First-principles data

* LaNiSi (space group I4₁md, No. 109), under biaxial strain of -4.5% in the (001) plane: DFT (r2SCAN) mean atomic volume 19.5 Å³/atom
* LaNaO₆Zr₂ (space group Amm2, No. 38): DFT (PBE) (remark: doubtful: the cell isn't fully relaxed) calculated direct gap Eg,dir 3.714 eV
* Ge₂Mn₃Ni₃ (space group Amm2, No. 38): PET-OMat-S (machine-learned potential) (remark: without LO-TO splitting) top zone-centre optical mode 281 cm^-1
* Ga₂LaMn (space group P4/mmm, No. 123), under biaxial strain of +1.2% in the (001) plane: DFT (PBEsol) total magnetic moment per atom 0.79 μB/atom